Calculated properties

Task: estimate the HSE06 result for O at an interstitial site in amorphous In-Ga oxide (In:Ga = 3:1 at. ratio) (at a site where it rests at charge 0 as a peroxide ion, with O bonded to In at 2.23 Å, In at 2.24 Å, and O bonded to In at 2.07 Å, In at 2.17 Å) (remark: a learned potential made the glass; not checked against measurements, and a related check on crystals missed; a single hole may be bound too weakly; one site in one model).
Answer: E<sub>c</sub> − ε(0/−1) 0.07 eV, E<sub>c</sub> − ε(−1/−2) 1.26 eV, acceptor ionization energy (0/−1) 2.21 eV and ε(−1/−2) − E<sub>v</sub> 1.02 eV

Task: estimate the r2SCAN result for O_i defect in amorphous In-Ga-Zn oxide, cation ratio In:Ga:Zn = 2:3:1 (at a site where it rests at charge 0 as a peroxide ion, with O bonded to In at 2.11 Å, In at 2.17 Å, and O bonded to In at 2.12 Å, In at 2.12 Å) (remark: a learned potential made the glass; not checked against measurements, and a related check on crystals missed; the RPA puts such levels lower in energy; one site in one model).
Answer: E<sub>c</sub> − ε(0/−2) 1.14 eV

Q: What does HISS give for F occupying the oxygen site in a-InGaZnO<sub>4</sub> (at an O site originally bonded to Ga at 1.93 Å, Zn at 1.95 Å, Ga at 1.97 Å) (remark: a learned potential made the glass; not checked against measurements; one site in one model; includes a lasting rearrangement of the glass)?
A: The E<sub>c</sub> − ε(+1/−1) is -0.74 eV.

Task: estimate the HISS result for self-trapped holes (a peroxide at charge +2) in amorphous In-Ga oxide (In:Ga = 1:2) (on atoms within a few Å of an O site at the top of the valence band, originally bonded to Ga at 1.84 Å, Ga at 1.87 Å, Ga at 1.89 Å) (remark: a learned potential made the glass; not checked against measurements, and a related check on crystals missed; a single hole may be bound too weakly; one site in one model).
Answer: E<sub>c</sub> − ε(+2/+1) 1.79 eV, donor ionization energy (+1/0) 3.07 eV, ε(+2/+1) − E<sub>v</sub> 2.22 eV and ε(+1/0) − E<sub>v</sub> 0.93 eV

Task: estimate the r2SCAN result for amorphous Ga-Zn-O (Ga:Zn = 2:1) containing one interstitial O<sub>2</sub> molecule (at a site beside a void where it rests at charge 0 as a triplet O2 molecule, with O bonded to no metal, and O bonded to Zn at 2.49 Å) (remark: a learned potential made the glass; not checked against measurements, and a related check on crystals missed; one site in one model).
Answer: E<sub>c</sub> − ε(0/−2) 1.25 eV, E<sub>c</sub> − ε(0/−1) 1.34 eV and E<sub>c</sub> − ε(−1/−2) 1.16 eV

Task: estimate the HISS result for amorphous In-Zn-O (In:Zn = 1:1) containing one interstitial O<sub>2</sub> molecule (mean over sites beside voids) (remark: a learned potential made the glass; not checked against measurements, and a related check on crystals missed; the sites that gave a value needn't be typical).
Answer: E<sub>c</sub> − ε(0/−1) 0.99 eV

Task: estimate the r2SCAN result for O_i defect in amorphous In-Ga-Zn oxide, cation ratio In:Ga:Zn = 1:2:1 (at a site where it rests at charge 0 as a peroxide ion, with O bonded to In at 2.11 Å, Zn at 2.11 Å, and O bonded to Ga at 1.85 Å, In at 2.32 Å) (remark: a learned potential made the glass; not checked against measurements, and a related check on crystals missed; a single hole may be bound too weakly; one site in one model).
Answer: E<sub>c</sub> − ε(0/−1) 0.92 eV, E<sub>c</sub> − ε(−1/−2) 1.28 eV, acceptor ionization energy (0/−1) 0.79 eV and ε(−1/−2) − E<sub>v</sub> 0.44 eV

Task: estimate the HSE06 (relaxed in HSE06) result for O at an interstitial site in amorphous Ga-Zn oxide (Ga:Zn = 1:1 at. ratio) (at a site where it rests at charge 0 as a peroxide ion, with O bonded to Ga at 1.98 Å, Zn at 2.15 Å, and O bonded to Ga at 1.92 Å, Zn at 1.98 Å, Zn at 2.15 Å) (remark: a learned potential made the glass; not checked against measurements, and a related check on crystals missed; the RPA puts such levels lower in energy; one site in one model).
Answer: E<sub>c</sub> − ε(0/−2) 1.33 eV

Task: estimate the r2SCAN result for H at an interstitial site in amorphous In-Ga oxide (In:Ga = 2:1 at. ratio) (180-atom sample no. 8) (remark: a learned potential made the glass; not checked against measurements; the RPA puts such levels lower in energy; the trap may ionise in a larger cell).
Answer: +1/-1 transition level depth below the conduction band edge, from the global-minimum site of each charge state -1.02 eV

Q: What does HSE06 give for Cl_O in amorphous Ga-Zn oxide (Ga:Zn = 1:5) (at an O site originally bonded to Ga at 1.82 Å, Zn at 1.94 Å, Zn at 2.07 Å, Zn at 2.11 Å) (remark: a learned potential made the glass; not checked against measurements; one site in one model; the ion has left its site, so it's more like an interstitial near a neutral vacancy)?
A: The E<sub>c</sub> − ε(+1/−1) is 0.05 eV.

Q: What does HSE06 give for N_O in amorphous In-Ga oxide (In:Ga = 1:5) (at an O site originally bonded to Ga at 1.91 Å, Ga at 2.06 Å, Ga at 2.07 Å, In at 2.33 Å) (remark: a learned potential made the glass; not checked against measurements, and a related check on crystals missed; a single hole may be bound too weakly; one site in one model)?
A: The donor ionization energy (+1/0) is 1.38 eV, the E<sub>c</sub> − ε(0/−1) is 1.90 eV, the ε(+1/0) − E<sub>v</sub> is 1.81 eV and the acceptor ionization energy (0/−1) is 1.29 eV.

Q: What does DD-PBE0 give for F on O's site in amorphous In-Ga-Zn oxide (In:Ga:Zn = 2:1:1) (at an O site originally bonded to Zn at 1.97 Å, In at 2.16 Å, In at 2.18 Å, In at 2.26 Å) (remark: a learned potential made the glass; not checked against measurements; one site in one model)?
A: The E<sub>c</sub> − ε(+1/−1) is -0.40 eV.